Simulation summary

Calculations on a pair made of a F-on-O substitution and a N-on-O substitution (F_O–N_O) in o-HfO₂ [Pca2₁] (charge -1, spin 1/2, on the O site with 3 Hf at a mean 2.10 Å and the O site with 4 Hf at a mean 2.18 Å, about C1 symmetry, nucleus: Hf with 7 O at 2.06 to 2.20 Å, 3.3 Å from the atom with the most spin) with r2SCAN on HSE06 geometries (remark: this charge is never the stable one; the electron may be partly the host's own) yield a Voronoi spin population of the atom of 0.071 electrons.
Calculations on Zn on Si's site in 3C-SiC [F-43m] (3C polytype, charge +1, spin 3/2, about Td symmetry, nucleus: C with 4 Si at 1.88 to 1.89 Å, 6.02 Å from the atom with the most spin, mean of 12 alike) with r2SCAN on HSE06 geometries yield a Voronoi spin population of the atom of 0.013 electrons.